DFT results

* Hf monomer at an A step (square microfacet) on Re(0001): transition-state theory on r2SCAN+rVV10 (remark: this method missed its lab check on barriers) rate per path of hopping along the step's foot (25 °C) 6.4e+08 s⁻¹, rate per path of hopping along the step's foot (100 °C) 3.1e+09 s⁻¹, rate per path of hopping along the step's foot (250 °C) 1.9e+10 s⁻¹, rate per path of hopping along the step's foot (400 °C) 5.2e+10 s⁻¹